Simulation summary

compound, system, theory, remark, result
"Gd,Ti-codoped polar orthorhombic (Pca2_1) Hf0.5Zr0.5O2 with Gd on 6.25% and Ti on 3.12% of the cation sites and compensating vacancies on 1.56% of the O sites", "stress-free, one quasi-random Zr15Hf14Gd2TiO63 cell, lowest unconstrained path found for polarization reversal in 32 formula units", PBEsol, not checked against measurements, "transition-state energy for polarization switching, relative to the initial polar state 22.8 meV per formula unit"
Gd-doped wurtzite Al0.83Sc0.17N with Gd on 2.08% of cation sites, "stress-free, one quasi-random Al39Sc8GdN48 cell, lowest unconstrained path found for polarization reversal in 48 formula units", PBEsol, not checked against measurements, "transition-state energy for polarization switching, relative to the initial polar state 73.4 meV per formula unit"
"Mg and Hf co-doped wurtzite GaN (12.5% and 12.5% of cation sites, respectively)", "stress-free, one quasi-random Ga36Mg6Hf6N48 cell, uniform polarization reversal through the layered hexagonal structure", HSE06 on r2SCAN+rVV10 geometries, not checked against measurements, "transition-state energy for polarization switching, relative to the initial polar state 280.5 meV per formula unit"
polar orthorhombic (Pca21) HfO2 with uncompensated vacancies on 6.25% of the O sites, "stress-free, Hf32O60 cell, uniform polarization reversal with the polar and spacer layers swapping roles", r2SCAN, not checked against measurements, "transition-state energy for polarization switching, relative to the initial polar state 73.6 meV per formula unit; energy offset of the reversed-polarization state from the starting state, without dopant migration 24.7 meV per formula unit; c-axis spontaneous polarization, half the polarization change on switching 52.4 μC cm⁻²"
polar orthorhombic (Pca21) Hf0.5Zr0.5O2 with Ca on 6.25% of the cation sites and Nb on 12.5% of the cation sites, "stress-free, one quasi-random Hf13Zr13Nb4Ca2O64 cell, lowest unconstrained path found for polarization reversal in 32 formula units", r2SCAN+rVV10, not checked against measurements, "transition-state energy for polarization switching, relative to the initial polar state 35.5 meV per formula unit"
Pca2₁ HfO2 with 3.12% Ta on cation sites and 1.56% N on anion sites, "stress-free, one quasi-random Hf31TaO63N cell, uniform polarization reversal through the tetragonal structure", LDA, not checked against measurements, "transition-state energy for polarization switching, relative to the initial polar state 80.3 meV per formula unit; energy offset of the reversed-polarization state from the starting state, without dopant migration -0.6 meV per formula unit; c-axis spontaneous polarization, half the polarization change on switching 56.8 μC cm⁻²"
"wurtzite GaN doped with Sc (50% of all cation sites), with the dopants filling adjacent c-planes in sequence", "stress-free, Ga24Sc24N48 cell, uniform polarization reversal through the layered hexagonal structure", LDA, not checked against measurements, "transition-state energy for polarization switching, relative to the initial polar state 82.5 meV per formula unit; energy offset of the reversed-polarization state from the starting state, without dopant migration 0.0 meV per formula unit"
"ZrO2:Sc (Pca2₁, 6.25% cation-site substitution, 1.56% of O sites vacant for charge balance)", "(111) film at -1% biaxial strain, one quasi-random Zr30Sc2O63 cell, uniform polarization reversal with oxygen crossing the cation planes, through Pbcm", PBEsol, not checked against measurements, "transition-state energy for polarization switching, relative to the initial polar state 131.5 meV per formula unit; energy offset of the reversed-polarization state from the starting state, without dopant migration 4.1 meV per formula unit; c-axis spontaneous polarization, half the polarization change on switching 65.4 μC cm⁻²"